[r²SCAN] Al8SbAs7 (F-43m), interstitial B, an ordered alloy (remark: this charge state isn't settled): QTAIM charge of the B atom with the defect in the +3 charge state = -2.51 e
[r²SCAN] P21/c-phase ZrO2 with an uncompensated oxygen-vacancy concentration of 3.12% of oxygen sites, clamped to the polar phase's (001) plane at -2% biaxial strain, in its own lowest orientation, Zr32O62 cell (remark: not checked against measurements): energy referenced to the polar Pca21 film = -35.6 meV per formula unit
[r²SCAN+rVV10] F-terminated Ge(110) (one F per surface Ge atom), etch step (*Ge)GeF3 + *Ge-F → *Ge + *Ge + GeF4(g) (GeF4 leaving, with a neighbour's F; once the site has reacted with 2 F2), 1.36 nm² cell (remark: this method missed its lab check on desorption; a better way to the gas may need less; may include the relief of strain in an etched pit; other bonds change too): desorption energy of the gas-phase product = -0.02 eV
[r²SCAN with HSE06 band edges] AlAs8Ga7 (F-43m), Sr replacing Ga, an ordered alloy, on the 24g site with 4 As neighbours at a mean 2.46 Å (remark: unreliable, as a larger cell changes the relaxation energy greatly; this method missed its lab check on levels): Franck–Condon relaxation energy on electron trapping by the 0 charge state = 0.30 eV, avg. phonon energy (e⁻ capture at q = 0) = 16 meV
[r²SCAN+rVV10] InGaZnO4 in non-crystalline form, reaction Ga-O + CH3OH → Ga-OCH3 + H-O of one molecule with one Ga-O bond, at one 1.84 Å bond picked for a low product, with the attacked Ga bonded to 4 O, and the leaving O to 2 Ga and 1 Zn at angles of 111° and 123° to the bond, with the molecule beside it, before it reacts (remark: a learned potential made the glass; other bonds change too): leaving-group distance d(Ga–O_lg) at the attacked Ga = 1.85 Å, r(Ga_attacked–O_molecule) = 4.31 Å, r(O_mol···H_transferred) = 1.01 Å, distance d(O–H) between the leaving and transferred atoms = 4.67 Å
[HSE06] beta-Ga2O3 (C2/m), W on Ga's site, charge 0, spin 3/2, on the Ga site with 6 O at a mean 2.00 Å, about Cs symmetry, nucleus: Ga with 4 O at 1.83 to 1.87 Å, 3.33 Å from the atom with the most spin (remark: rough, as it's sensitive to the k-mesh; the isotropic part lacks core polarization): isotropic hf interaction constant a of ⁶⁹Ga = 17.5 MHz, anisotropic part (A∥ − a_iso)/2 of the ⁶⁹Ga hyperfine interaction = 0.74 MHz
[r²SCAN+rVV10] monoclinic (P21/c) HfO2 with Sr on 6.25% of the cation sites and W on 6.25% of the cation sites, stress-free, one quasi-random Hf28Sr2W2O64 cell: crystallographic density = 9.823 g/cc, effective polar vibrational mode frequency = 326 1/cm
[r²SCAN-D4//ωB97X-D3(BJ)] gas-phase ligand-exchange reaction Sb(N(CH3)2)3 + Al(CH3)3 → Sb(N(CH3)2)2(CH3) + Al(N(CH3)2)(CH3)2 (remark: not checked against measurements): ΔH_rxn at 298 K = -62.6 kJ mol⁻¹
[r²SCAN on HSE06 geometries] AsGa, Sn–As complex (Sn_Ga–As_Ga), charge 0, spin 1/2, about Cs symmetry: total spin-up minus spin-down population of the As atoms = 0.83 electrons, total spin-up minus spin-down population of the Ga atoms = 0.16 electrons, total spin-up minus spin-down population of the Sn atoms = 0.01 electrons
[RPBE//rev-vdW-DF2] Si2H6(a) + Cl(a) → SiH3SiH2(a) + HCl(a) step on the Si termination of TiSi(210) (axis lengths b < c < a) (remark: an adsorbate has partly split; only an estimate, as no saddle converged): barrier height from the separately adsorbed reactants = 1.31 eV
[HSE06] V_Ga near the interface of HfO2 with the (0001) face of GaN, 3.5 Å into the GaN from interface 1, the Ga face, (0001), of GaN against HfO2, at a site bonded to 4 N (remark: one site in one model; a metastable level; this method missed its lab check): (-1/-2) charge transition level above the VBM of GaN = 1.52 eV, depth of the (-1/-2) level below the GaN conduction band minimum = 1.69 eV, (-1/-2) charge transition level above the VBM of amorphous HfO2 = 2.61 eV, EC − Et (-1/-2, a-HfO2) = 2.94 eV
[PBEsol ΔSCF on HSE06+D3(BJ) geometries] amorphous HfO2 on monolayer WS2, O atom (bonded to 2 Hf at 1.92 to 1.98 Å with an angle of 116°; 2.4 Å from the defect's centre; 1.2 Å into the amorphous HfO2 from the interface) at an O vacancy (charge +1; spin moment 1 μB; 3.2 Å into the amorphous HfO2 from the interface) in a stack (remark: atoms' shifts narrowly missed their lab check; one small model of the interface; the mean of any spin-split line): O 1s core-level shift (CLS) referenced to the same atom in the defect-free cell = 0.52 eV
[HSE06 on r²SCAN geometries] a-InZnO (In:Zn = 1:5), Zn atom (bonded to 4 O; 3.64 Å from the defect) at an O vacancy holding one H (charge +1; as H on metal; the missing O was bonded to 4 Zn; nearest metals Zn at 1.9 Å, Zn at 2.0 Å, Zn at 2.1 Å, Zn at 3.1 Å and Zn at 3.1 Å) (remark: such values missed their lab check; a learned potential made the glass): ⁶⁷Zn quadrupole coupling C_Q (eQV_zz/h) = 29.5 MHz
[HISS] interstitial oxygen near the interface between amorphous HfO2 and the underlying amorphous InGa3Zn2O8, 0.4 Å into the amorphous InGa3Zn2O8 from interface 2, bonded to 1 Ga + 1 Hf + 1 O at charge 0, bonded to 1 Ga + 2 Hf + 1 Zn at charge -2 (remark: one site in one model; the same calculation in HSE06 missed its lab check): effective correlation energy U_eff at charge state -1 = -0.81 eV
[optB86b-vdW on r²SCAN geometries] AlOs (Pm-3m), In diffusing by the vacancy mechanism, on Os's site, paired with a vacancy of Os (remark: not checked against measurements): vacancy–solute binding energy, positive for attraction = 0.23 eV
[PBEsol on HSE06 geometries] HfSiO4 (I41/amd), F on O's site next to F on O's site, charge +1, spin 1/2, about C2 symmetry, nucleus: O with 1 Si at 1.63 Å and 2 Hf at 2.19 to 2.24 Å, 1.63 Å from the atom with the most spin, mean of 2 alike (remark: this charge is never the stable one): isotropic ¹⁷O HFCC = -39.4 MHz, anisotropic ¹⁷O hyperfine coupling constant b (A∥ = a + 2b) = -6.59 MHz, net spin within the atom's Voronoi cell = 0.043 electrons
[DD-RSH-CAM] stibnite Sb2S3 (Pnma), interstitial Ru (remark: a lower state may be missing; less sure for a partly filled d or f shell; this method missed its lab check): (2+/3+) defect level above the top of the valence band = 0.47 eV, (2+/3+) defect level below the bottom of the conduction band = 1.34 eV, (2−/2+) defect level above the top of the valence band = 1.26 eV, (2−/2+) defect level below the bottom of the conduction band = 0.55 eV, (4−/2−) defect level above the top of the valence band = 1.43 eV, (4−/2−) defect level below the bottom of the conduction band = 0.38 eV
[r²SCAN ΔSCF] cubic Sc2O3 (Ia-3), N on O's site next to Zr on Sc's site, charge -2, on the Sc site with 6 O at 2.08 to 2.16 Å, atom: N with 3 Sc at 2.07 to 2.10 Å and 1 Zr at 2.10 Å, part of the defect (remark: such values missed their lab check): N 1s core-level binding energy shift relative to substitutional N on the O site in charge state -1 = 0.07 eV, initial-state N 1s binding-energy shift with respect to the N_O defect with charge -1 = 0.11 eV, final-state component of the N 1s CLS (vs. N_O with q = -1) = -0.04 eV
[rev-vdW-DF2] elementary step TiF4(ads) + H(ads) → TiF3(ads) + HF(ads) on C54-TiSi2(111) (Si termination) precovered with 17.6 H nm⁻², 1.36 nm² cell (remark: this method missed its lab check on clean surfaces' barriers; the layer has a lower arrangement that the search missed; the barrier may be too high, as the path starts above the reactants' lowest state; the surface itself rearranges; the layer rearranges into a higher form than its reference, and a lower one may exist; the search may have missed a lower arrangement of the layer; may include a further rebuilding of the surface; a lower path, on which other bonds change too, may exist; the clean surface's value is doubtful; the barrier may be too low, as DFT didn't follow the whole path; it binds differently on the clean surface): change in apparent activation energy relative to the clean surface, both measured from the gas phase = 1.36 eV
[harmonic transition-state theory on optB88-vdW//rev-vdW-DF2] the reaction CH3OH* → CH3O* + H* on Ru(10-15) precovered with 8.9 CO per nm², 1.35 nm² cell (remark: the same calculation in rev-vdW-DF2 missed its lab check on clean surfaces' barriers; the layer rearranges into a higher form than its reference, and a lower one may exist; the search may have missed a lower arrangement of the layer): log10(kf/s⁻¹) at 200 °C = 8.8, log10(kf/s⁻¹) at 300 °C = 9.6, log10(kf/s⁻¹) at 400 °C = 10.2, log10 kb (s⁻¹ per site, unit coverages) at 300 °C = 5.2
[DD-PBE0 on HSE06 geometries] β-N4Si3, Pb replacing Si, charge -1, spin 1/2, about Cs symmetry, nucleus: N with 2 Si at 1.66 Å and 1 Pb at 2.13 Å, 2.13 Å from the atom with the most spin (remark: this charge is never the stable one): a_iso(¹⁴N) = 36.5 MHz, nitrogen-14 anisotropic hyperfine parameter (A∥ − a)/2 = 5.11 MHz, ¹⁴N NQCC = -2.08 MHz, net spin within the atom's Voronoi cell = 0.096 electrons
[r²SCAN] amorphous In-Ga oxide (In:Ga = 2:1), O atom (bonded to 2 In and 1 Ga; 2.08 Å from the defect) at interstitial H (charge -1; as a hydroxyl; nearest metals In at 2.8 Å, In at 2.8 Å, In at 3.0 Å, In at 3.0 Å and In at 3.2 Å) (remark: not checked against measurements; a learned potential made the glass; metals trap two of the electrons, and in HSE06 such forms are almost never as stable as charge +1; includes a lasting rearrangement of the glass; without the cell's charged background, about 0.2 eV higher per unit of positive charge; with the core hole its sign may differ): initial-state oxygen 1s core-electron binding energy minus its mean value in the film without defects = -0.15 eV, ΔEB(O 1s, initial state) with respect to the same site in the defect-free cell = -0.09 eV
[rev-vdW-DF2] surface reaction SiH4_ads → SiH3_ads + H_ads on Rh(111) with 11.9 × 10¹⁴ cm⁻² of preadsorbed F, 1.01 nm² cell (remark: not checked against measurements; it may split as it lands; an adsorbed state may be short-lived): energy of reaction with all species adsorbed separately = 0.57 eV
[binary-encounter-Bethe (BEB) theory on G0W0 levels//ωB97X-D3(BJ)] gaseous SiHFClBr, name: bromochlorofluorosilane (remark: not checked against measurements): total electron impact ionisation cross-section at 12 eV = 0.0877 Å², total electron impact ionisation cross-section at 15 eV = 1.29 Å², total electron impact ionisation cross-section at 20 eV = 3.84 Å², total electron impact ionisation cross-section at 30 eV = 7.51 Å², total electron impact ionisation cross-section at 50 eV = 10.5 Å², total electron impact ionisation cross-section at 70 eV = 11.1 Å²